Computed values

We ran DFT-r2SCAN on CuBSeS [Cc] and found that its effective longitudinal optical phonon frequency is 56 meV. We ran DFT-r2SCAN on CsMgH3 [R-3m] and found that its effective longitudinal optical phonon frequency is 106 meV. When lanthanum fluoroselenide [P63/mmc] is calculated with DFT-r2SCAN, the effective longitudinal optical phonon frequency is 32 meV. When AgBiOSe [P4/nmm] is calculated with DFT-r2SCAN, the effective longitudinal optical phonon frequency is 26 meV.